Calculated properties

- rutile TiO2, Ti-site Co, charge +1, spin 1, about C1 symmetry, nucleus: Ti with 6 O at 1.82 to 2.17 Å, 2.17 Å from the atom with the most spin: r2SCAN on HSE06 geometries (remark: this charge is never the stable one) integrated spin magnetization in the atom's Voronoi volume -0.014 electrons